First-principles data

## LiTeO3 (R3)
DFT (r2SCAN) results
E_f: -1.40 eV atom⁻¹

## Th2Si(P2O7)3 (P-1)
DFT (PBEsol) results
average volume per atom: 14.4 Å³/atom

## defect chalcopyrite Hg2SnSe4 (I-4)
DD-r²SCANH with spin-orbit coupling results
theoretical band gap Eg: 1.06 eV

## Rb2HgTe2 (Ibam)
DFT (r2SCAN) results
remark: without LO-TO splitting
highest-frequency Γ mode without LO–TO splitting: 130 1/cm

## matlockite-type CaClF
r²SCAN, of the electrons alone, at long wavelengths results
optical index n: 1.700
linear birefringence: 0.029
observed: refractive index 1.668 (rorisite, at 589 nm, in the basal plane)

## Pb2DySbO6 (R3)
DFT (r2SCAN) results
average volume per atom: 14.6 Å³/atom

## KThSe4 (Cmmm), wavelength: 633, thickness: 10
DFT (PBEsol) results
lowest principal plasma energy: 0.04 eV
reflectance (633 nm): 45 %
Q_LSP (−ε′/ε″) at 633 nm: 0.00
CIE L*: 70
a* value: 0.00
b* component in CIE L*a*b* color space: 10

## La2Ir3Be (R-3m)
DFT (PBE) results
calculated density: 13.05 g/cm3
signed distance to the hull of all other phases (positive above): 32 meV per atom
cohesive energy of the solid: 6.31 eV atom⁻¹
D(EF): 0.63 per eV per atom